Simulation summary

According to optPBE-vdW, CaBe2Ge2-type TbIr2Si2(100) (film thickness 6.1 Å) has a density of states within about 0.2 eV of the Fermi level of 1.349 states/eV per atom, a spin polarisation near the Fermi level of -62.21 % and a largest spin moment on one atom of 5.681 μB.
At the PBEsol level, the (100) surface plane of cherepanovite (RhAs) (5.6 Å thick film) shows a density of states within about 0.2 eV of the Fermi level of 0.886 states/eV per atom.
At the r2SCAN level, Zn$_2$Mg$_2$Sr [I4/mmm, no. 139] shows a density of states within about 0.2 eV of the Fermi level of 0.575 states/eV per atom.
At the HSE06 level, a NiPdFe(100) slab [I4mm, no. 107] (6.5 Å thick film) shows a density of states within about 0.2 eV of the Fermi level of 0.305 states/eV per atom and a spin polarisation near the Fermi level of -25.20 %.
At the HSE06 level, the (10-10) surface of Ti2Ru3Ga [P-3m1] (3.7 Å film) (remark: doubtful) shows a density of states within about 0.2 eV of the Fermi level of 0.542 states/eV per atom.
According to HSE06+D3(BJ), an isolated sheet of OsOF$_3$ [Cmcm, no. 63] (1-layer-thick film) (remark: doubtful: the average over energy may be far from the value at the Fermi level itself, and can even change the other way) has a density of states within about 0.2 eV of the Fermi level of 0.121 states/eV per atom.
At the PBEsol level, IrCrVSi [F-43m, no. 216] shows a density of states within about 0.2 eV of the Fermi level of 0.459 states/eV per atom and a mean Fermi velocity of 2.510 10⁵ m/s.
At the rMS-RPBEl level, a sheet of monoclinic VTe2 [C2/m] (1 layer) shows a density of states within about 0.2 eV of the Fermi level of 0.408 states/eV per atom, a spin polarisation near the Fermi level of 59.75 % and a largest spin moment on one atom of 1.565 μB.
At the HSE06 level, the (101) surface of YbPb [P4/mmm] (13.8 Å film) shows a density of states within about 0.2 eV of the Fermi level of 0.378 states/eV per atom.
At the r2SCAN+rVV10 level, the (100) surface of TaFeSi [Pnma] (6.1 Å film) shows a density of states within about 0.2 eV of the Fermi level of 0.685 states/eV per atom, a spin polarisation near the Fermi level of 2.33 % and a largest spin moment on one atom of 2.865 μB.
At the r2SCAN level, a (001) slab of AgMgBa (~9 Å thick, indexed on the ordered crystal's axes, outermost Ba replaced by Ca) shows a density of states within about 0.2 eV of the Fermi level of 0.635 states/eV per atom.
At the PBEsol level, an Ir$_4$RuW$_5$(101) slab [P4/mmm, no. 123] (10.9 Å thick film) shows a density of states within about 0.2 eV of the Fermi level of 0.804 states/eV per atom.
At the r2SCAN level, an Al$_3$Pt$_2$Ru$_2$Ti(110) slab [P4mm, no. 99] (10.9 Å thick film) shows a density of states within about 0.2 eV of the Fermi level of 0.421 states/eV per atom.
At the r2SCAN+SOC level, an Ir$_2$TaZr(110) slab [P4/mmm, no. 123] (8.4 Å thick film) shows a density of states within about 0.2 eV of the Fermi level of 0.818 states/eV per atom.
According to LDA, a (010) slab of CoFeSi (with a thickness of about 7 Å) has a density of states within about 0.2 eV of the Fermi level of 0.936 states/eV per atom, a spin polarisation near the Fermi level of -30.65 % and a largest spin moment on one atom of 2.349 μB.
According to v2-sregTM, Sn$_2$Te$_2$Se [R-3m, no. 166] has a density of states within about 0.2 eV of the Fermi level of 0.452 states/eV per atom.
According to HSE12s, ordered Sr$_{1.5}$Ca$_{0.5}$Zn [P4/mmm, no. 123] has a density of states within about 0.2 eV of the Fermi level of 0.753 states/eV per atom.
At the r2SCAN level, a W$_3$GeSi$_5$(110) slab [I4mm, no. 107] (9.1 Å thick film) shows a density of states within about 0.2 eV of the Fermi level of 0.437 states/eV per atom.
At the optB88-vdW level, the (100) surface of YPt5Al2 [I4/mmm] (10.2 Å film) shows a density of states within about 0.2 eV of the Fermi level of 0.411 states/eV per atom.
At the r2SCAN level, the (10-11) surface of RhPt2Sn4 [R-3m] (10.9 Å film) (remark: doubtful) shows a density of states within about 0.2 eV of the Fermi level of 0.421 states/eV per atom.
According to LDA, a Sn$_3$InSe$_4$(110) slab [P4/mmm, no. 123] (5.9 Å thick film) has a density of states within about 0.2 eV of the Fermi level of 0.168 states/eV per atom.
According to PBEsol, the (10-11) surface of Pd3S2 [R32] (8.7 Å film) has a density of states within about 0.2 eV of the Fermi level of 0.434 states/eV per atom.
At the r2SCAN+SOC level, the (101) surface of Zr4IrPt [P4/mcc] (8.4 Å film) shows a density of states within about 0.2 eV of the Fermi level of 1.037 states/eV per atom.
At the HSE06+D3(BJ) level, TiZr$_2$Se$_3$Te$_3$ [Cm, no. 8] shows a density of states within about 0.2 eV of the Fermi level of 0.096 states/eV per atom.
According to MS-PBEl, NbTi2Te6 [C2/m] has a density of states within about 0.2 eV of the Fermi level of 0.544 states/eV per atom.
According to HISS, a (0001) film of CrPd3Cu3 (about 11 Å thick (on the ordered crystal's own axes), with Mn for the outermost Cr) has a density of states within about 0.2 eV of the Fermi level of 0.250 states/eV per atom, a spin polarisation near the Fermi level of 22.53 % and a largest spin moment on one atom of 4.503 μB.
At the r2SCAN+SOC level, CaMgSb [I4/mmm] shows a density of states within about 0.2 eV of the Fermi level of 0.211 states/eV per atom.
At the BEEF-vdW level, an ordered Ta$_{0.5}$Nb$_{0.5}$NiAl$_2$(010) slab [Cm, no. 8] (5.6 Å thick film) shows a density of states within about 0.2 eV of the Fermi level of 0.843 states/eV per atom.
At the rev-vdW-DF2 level, NiZrGe [P4/nmm, no. 129] shows a density of states within about 0.2 eV of the Fermi level of 0.526 states/eV per atom.
According to HISS, an In$_2$Pt$_4$LaCa(11-20) slab [P-6m2, no. 187] (4.6 Å thick film) has a density of states within about 0.2 eV of the Fermi level of 0.482 states/eV per atom.
According to r2SCAN+D3(BJ), Ga$_2$InAuLa [Imm2, no. 44] has a density of states within about 0.2 eV of the Fermi level of 0.268 states/eV per atom.
At the PBEsol level, the (100) surface of RhNiCu2 [I-4m2] (7.3 Å film) shows a density of states within about 0.2 eV of the Fermi level of 1.223 states/eV per atom, a spin polarisation near the Fermi level of -38.14 % and a largest spin moment on one atom of 0.579 μB.